{"compound": "VCu₃P₂", "space_group": "P2₁", "method": "r2SCAN+rVV10", "density [g/cm³]": 6.62, "energy above competing phases [meV/atom]": 54, "cohesive energy [eV/atom]": 4.39, "states at Fermi level [per eV per atom]": 0.33}
{"compound": "FeVS₂", "space_group": "C2/c", "method": "r2SCAN+rVV10", "density [g/cm³]": 4.63, "energy above competing phases [meV/atom]": 48, "cohesive energy [eV/atom]": 4.90}
{"compound": "MgTiO2", "space_group": "P-1", "method": "DFT-HSE06", "largest atomic moment [μB]": 1.07, "magnetisation [T]": 0.00}
{"compound": "NbRuWTe₆", "space_group": "P2₁", "method": "r2SCAN+rVV10", "magnetic moment [μB/atom]": 0.00}
{"compound": "nickel manganite (NiMn₂O₄)", "space_group": "Cm", "method": "r2SCAN+U", "formation energy [eV/atom]": -1.76}
{"compound": "Mn₂Si₃O₈", "space_group": "P222₁", "method": "DFT-r2SCAN", "largest atomic moment [μB]": 3.98, "magnetisation [T]": 0.00, "lead of parallel spins over the best other order [meV per magnetic atom]": -238}
{"compound": "MnFe2TcO6", "space_group": "R3", "system": "(0001) surface", "method": "r2SCAN+U", "surface energy [J/m2]": 1.12}
{"compound": "CoSbO₃", "space_group": "P2₁/c", "method": "r2SCAN+U+rVV10", "volume [Å³/atom]": 12.1}
{"compound": "Ni₃Pd₁₃Te₂", "space_group": "C2/m", "method": "DFT-PBEsol", "remark": "the magnetic order is undecided", "magnetic moment [μB/atom]": 0.00}
{"compound": "Al₂SnO₅", "space_group": "Pnna", "method": "r2SCAN+rVV10", "calculated least direct gap [eV]": 2.92}
{"compound": "CuGaVO5", "space_group": "Pnma", "system": "transition: Néel", "method": "HSE06 fit to orders, Monte Carlo", "Néel temperature by the fit to orders in HSE06 [K]": 11}
{"compound": "In₂MoO₆", "space_group": "P4₂/mnm", "method": "DFT-r2SCAN", "formation energy [eV/atom]": -1.89}
{"compound": "ZrVSbO₇", "space_group": "P2₁/m", "method": "r2SCAN+rVV10", "density [g/cm³]": 4.29, "energy above competing phases [meV/atom]": -16, "cohesive energy [eV/atom]": 5.93}
{"compound": "Ac₃MgAgAs₄", "space_group": "R3m", "method": "r2SCAN+rVV10", "density [g/cm³]": 7.19, "energy above competing phases [meV/atom]": -2, "cohesive energy [eV/atom]": 4.53}
{"compound": "(010) SnSiSe₃ surface", "space_group": "Cc", "method": "r2SCAN+rVV10", "surface energy [J/m2]": 0.16}
{"compound": "Ca₂Bi₂(PO₄)₃Cl", "space_group": "P1", "method": "DFT-HSE06", "calculated least direct gap [eV]": 5.26}
{"compound": "Cs₂ZnSn", "space_group": "Cmcm", "system": "temperature: 300, doping: 20", "method": "r2SCAN with spin-orbit coupling", "conductivity mass with 10²⁰ electrons per cm³ at 300 K [mₑ]": 0.82, "peak power factor with electrons at 300 K for 10 fs [μW/(cm K²)]": 15.4, "peak power factor with electrons at 300 K for 10 fs along the best axis [μW/(cm K²)]": 32.8, "conductivity mass with 10²⁰ holes per cm³ at 300 K [mₑ]": 1.61, "peak power factor with holes at 300 K for 10 fs [μW/(cm K²)]": 12.9, "peak power factor with holes at 300 K for 10 fs along the best axis [μW/(cm K²)]": 19.9}
{"compound": "Li₃InP₂", "space_group": "I4̄2d", "method": "a fit to the RPA's screening (on r2SCAN's bands)", "inverse range of the screening [Å⁻¹]": 1.16}
{"compound": "Mn₉C₂N₄", "space_group": "P4₂/mnm", "method": "r2SCAN+rVV10", "spin polarisation of a current along its best direction [%]": 18}
{"compound": "Ba3Fe2ZrTi2Ge2N6", "space_group": "P4/nmm", "method": "DFT-PBEsol", "remark": "the magnetic order is undecided", "magnetic moment [μB/atom]": 0.16}
{"compound": "Cu₇O₃", "space_group": "R3̄", "method": "DFT-r2SCAN", "density [g/cm³]": 6.61, "energy above competing phases [meV/atom]": 58, "cohesive energy [eV/atom]": 3.98}
{"compound": "Be2SiON2", "space_group": "I-4m2", "method": "DFT-r2SCAN", "magnetic moment [μB/atom]": 0.00}
{"compound": "AuGeNbO₅", "space_group": "Pca2₁", "method": "r2SCAN+rVV10", "density [g/cm³]": 8.09, "energy above competing phases [meV/atom]": 84, "cohesive energy [eV/atom]": 5.54}
{"compound": "SbAsTe2Se", "space_group": "C2/m", "method": "r2SCAN+rVV10", "volume [Å³/atom]": 29.2}
{"compound": "Li8Mn3Ge4O15", "space_group": "Cm", "method": "DFT-HSE06", "formation energy [eV/atom]": -2.00}
{"compound": "FeCuC", "space_group": "P3m1", "method": "DFT-r2SCAN", "magnetic moment [μB/atom]": 0.00}
{"compound": "Ni₂ZrCN₄", "space_group": "Pmm2", "method": "r2SCAN+rVV10", "volume [Å³/atom]": 15.3}
{"compound": "Mn₄(SeO₃)₃(TeO₃)", "space_group": "Pm", "method": "r2SCAN+U", "magnetic moment [μB/atom]": 0.00}
{"compound": "langbeinite-type Tl₂Mn₂(SO₄)₃", "method": "r2SCAN+U+rVV10", "formation energy [eV/atom]": -1.71}
{"compound": "Y5C", "space_group": "P63/mmc", "method": "DFT-r2SCAN", "remark": "the magnetic order is undecided", "largest atomic moment [μB]": 0.39, "magnetisation [T]": 0.03, "size of the spin polarisation at Fermi level [%]": 10, "lead of parallel spins over the best other order [meV per magnetic atom]": -12}
{"compound": "(213) Co₂Rh surface", "space_group": "I4/mmm", "method": "DFT-r2SCAN", "surface energy [J/m2]": 2.55}
{"compound": "Co₆Ni₃In₁₄", "space_group": "C222", "method": "DFT (LDA)", "remark": "the magnetic order is undecided", "magnetic moment [μB/atom]": 0.00}